Computed values

r2SCAN meta-GGA predicts that Er3Co2Ge4 (C2/m) has a field gradient Vzz (Co) of 4.72 ×10²¹ V/m², a field gradient's asymmetry (Co) of 0.94, a quadrupole coupling size (Co) of 47.9 MHz and a highest NQR line (Co) of 9.30 MHz.
r2SCAN meta-GGA predicts that Sr2Ca6IrAu (Fm-3m) has a permittivity at 633 nm (ε1) of -5.8 and a permittivity at 633 nm (ε2) of 7.7.